crystal; space group; system; theory; remark; result
AuV; P4/nmm, no. 129; using the TiAu cell parameters; AM05; doubtful; mean Fermi velocity ⟨vF⟩ 2.226 10⁵ m/s
MoS2; R-3m; on the lattice of HfS2; rVV10; -; "mean Fermi velocity ⟨vF⟩ 1.864 10⁵ m/s; spin polarization near EF 71.10 %"
AuPtRhTi; Pmmm, no. 47; using the ZrRhPtAu cell parameters; r²SCAN+SOC; -; mean Fermi velocity ⟨vF⟩ 2.427 10⁵ m/s
Ag3Cu; Pm-3m, no. 221; -; PBEsol; doubtful; mean Fermi velocity ⟨vF⟩ 9.781 10⁵ m/s
GaPdSr; P-6m2, no. 187; -; PBEsol; doubtful; mean Fermi velocity ⟨vF⟩ 5.259 10⁵ m/s
Au3Pd; I4/mmm, no. 139; -; HSE06; doubtful; mean Fermi velocity ⟨vF⟩ 12.10 10⁵ m/s
TaZr2; I4/mmm, no. 139; -; PBEsol; doubtful; mean Fermi velocity ⟨vF⟩ 2.774 10⁵ m/s
MoSi; P4/nmm, no. 129; -; r2SCAN; doubtful; mean Fermi velocity ⟨vF⟩ 4.432 10⁵ m/s
Al2CuMo; P4/mmm, no. 123; -; HSE06; doubtful; mean Fermi velocity ⟨vF⟩ 6.401 10⁵ m/s
CV2; P-3m1, no. 164; +3% [0001] uniaxial strain; HSE06; doubtful; mean Fermi velocity ⟨vF⟩ 2.581 10⁵ m/s
Nb2CN; P3m1; -; HSE06; doubtful; mean Fermi velocity ⟨vF⟩ 4.412 10⁵ m/s
AgGaSn2; P4/mmm, no. 123; -; WC; doubtful; mean Fermi velocity ⟨vF⟩ 9.086 10⁵ m/s
InMg; P4/mmm, no. 123; -; HSE06; doubtful; mean Fermi velocity ⟨vF⟩ 14.57 10⁵ m/s
Al2GaY; P4/mmm, no. 123; -; r2SCAN; doubtful; mean Fermi velocity ⟨vF⟩ 7.135 10⁵ m/s
tantalum diantimonide; I4/mmm, no. 139; using the HfSb2 cell parameters; optB88-vdW; doubtful; mean Fermi velocity ⟨vF⟩ 6.914 10⁵ m/s
IrCu3; Pm-3m; -; WC; -; mean Fermi velocity ⟨vF⟩ 3.638 10⁵ m/s